Calculated properties

crystal & symmetry & case & method & isotropic ¹H hyperfine coupling a [MHz] & axial ¹H hyperfine coupling b (A∥ = a + 2b) [MHz] & net spin on the atom (in its Voronoi cell) [electrons] & net s spin on the atom (in its PAW sphere) [electrons] & net p spin on the atom (in its PAW sphere) [electrons] \\
\hline
4H-SiC & P63mc & B on Si's site next to interstitial H, 4H polytype, charge -1, spin 1/2, on the hexagonal site of Si, about C3v symmetry, nucleus: H with 1 C at 1.09 Å, part of the defect, 1.71 Å from the atom with the most spin & HSE & -13.7 & 10.7 & 0.033 & -0.003 & 0.005 \\